DFT results

Crystal	Space group	System	Method	Remark	Result
diamond cubic Si	Fd-3m	interstitial N, charge +1, C2v symmetry, local vibrational mode: the 2nd highest of 2	HSE06 at r2SCAN's lattice	-	harmonic wavenumber (64-site cell, one k-point) 822 cm-1
unsupported (001) nanosheet comprising 6 cationic layers of orthorhombic Pca21-HfO₂	-	polar axis c, with 1 × (O replaced by N on the positive face and O replaced by F on the negative face) per 26 Å² cell	r2SCAN+rVV10	not checked against measurements	effective coordination number in cation layer 1 (counted from the polarization's positive face) 4.8; effective coordination number in cation layer 2 (counted from the polarization's positive face) 6.7; effective coordination number in cation layer 3 (counted from the polarization's positive face) 6.7; effective coordination number in cation layer 4 (counted from the polarization's positive face) 6.8; effective coordination number in cation layer 5 (counted from the polarization's positive face) 6.7; effective coordination number in cation layer 6 (counted from the polarization's positive face) 5.8